With HSE06+BSE, we obtain for M'-yttrium orthotantalate [P2/c] a lowest direct exciton binding energy of 1.138 eV, an optical gap (lowest bright exciton) of 5.376 eV and a BSE refractive index at 589 nm of 2.182. Calculations on trigonal PbMg2Cl6 [P-31m] with HSE06+BSE yield a lowest direct exciton binding energy of 0.861 eV, an optical gap (lowest bright exciton) of 4.404 eV, an absorption edge at α = 10 μm⁻¹ of 4.208 eV, a R(589 nm) of 12.90 % and a 589 nm refractive index of 2.121. Calculations on WInO4 [P-3m1] (-3% biaxial strain in the (10-10) plane) with HSE06+BSE yield a lowest direct exciton binding energy of 0.969 eV, an optical gap (lowest bright exciton) of 3.865 eV and a BSE refractive index at 589 nm of 2.010. With G0W0+BSE, we obtain for orthorhombic iodine(V) fluoride (IF5) [Cmc2_1] (P = 3 GPa) a lowest direct exciton binding energy of 2.137 eV, an optical gap (lowest bright exciton) of 6.061 eV and a BSE refractive index at 589 nm of 1.590.